Mo(PhMe)2 adsorbed on Mo(110)
functional: optB88-vdW//rev-vdW-DF2
remark: the same calculation in rev-vdW-DF2 missed its lab check on binding energies
harmonic Gibbs free energy of adsorption at 10 Pa and 200 °C: -0.70 eV
harmonic Gibbs free energy of adsorption at 10 Pa and 300 °C: -0.43 eV
harmonic Gibbs free energy of adsorption at 10 Pa and 400 °C: -0.16 eV

cyclo-C(CH2CH3)CH2CH2CH2CH adsorbed on Ir(111)
functional: rev-vdW-DF2
remark: this method missed its lab check on binding energies
harmonic Gibbs free energy of adsorption at 10 Pa and 200 °C: -0.10 eV
harmonic Gibbs free energy of adsorption at 10 Pa and 300 °C: 0.20 eV
harmonic Gibbs free energy of adsorption at 10 Pa and 400 °C: 0.49 eV

SiH3Cl on the Co/Si-terminated (110) surface of CoSi2
functional: optB88-vdW//rev-vdW-DF2
remark: the same calculation in rev-vdW-DF2 missed its lab check on binding energies; some starts fell apart, so it may be short-lived
harmonic Gibbs free energy of adsorption at 10 Pa and 200 °C: 0.64 eV
harmonic Gibbs free energy of adsorption at 10 Pa and 300 °C: 0.85 eV
harmonic Gibbs free energy of adsorption at 10 Pa and 400 °C: 1.07 eV

HCHO on the Si-terminated IrSi(011) surface (axes b < a < c)
functional: rev-vdW-DF2
remark: this method missed its lab check on binding energies
harmonic Gibbs free energy of adsorption at 10 Pa and 200 °C: -0.51 eV
harmonic Gibbs free energy of adsorption at 10 Pa and 300 °C: -0.24 eV
harmonic Gibbs free energy of adsorption at 10 Pa and 400 °C: 0.02 eV

Si-terminated C49-TiSi2(021) slab (cell edges a < c < b) with adsorbed H2O
functional: rev-vdW-DF2
remark: this method missed its lab check on binding energies
harmonic Gibbs free energy of adsorption at 10 Pa and 200 °C: 0.69 eV
harmonic Gibbs free energy of adsorption at 10 Pa and 300 °C: 0.90 eV
harmonic Gibbs free energy of adsorption at 10 Pa and 400 °C: 1.11 eV

CH3NHCH2CH2N(CH3)CH3 on the Ni/Si-terminated (111) surface of NiSi
functional: rev-vdW-DF2
remark: this method missed its lab check on binding energies
harmonic Gibbs free energy of adsorption at 10 Pa and 200 °C: -0.24 eV
harmonic Gibbs free energy of adsorption at 10 Pa and 300 °C: 0.07 eV
harmonic Gibbs free energy of adsorption at 10 Pa and 400 °C: 0.39 eV

CH3C(O)NCH2 on Ru(0001)
functional: r²SCAN+rVV10//rev-vdW-DF2
remark: the same calculation in rev-vdW-DF2 missed its lab check on binding energies
harmonic Gibbs free energy of adsorption at 10 Pa and 200 °C: -1.78 eV
harmonic Gibbs free energy of adsorption at 10 Pa and 300 °C: -1.48 eV
harmonic Gibbs free energy of adsorption at 10 Pa and 400 °C: -1.18 eV

surface-bound C2H4 on silicon-terminated tetragonal MoSi2(112)
functional: optB88-vdW//rev-vdW-DF2
remark: the same calculation in rev-vdW-DF2 missed its lab check on binding energies
harmonic Gibbs free energy of adsorption at 10 Pa and 200 °C: -0.02 eV
harmonic Gibbs free energy of adsorption at 10 Pa and 300 °C: 0.24 eV
harmonic Gibbs free energy of adsorption at 10 Pa and 400 °C: 0.50 eV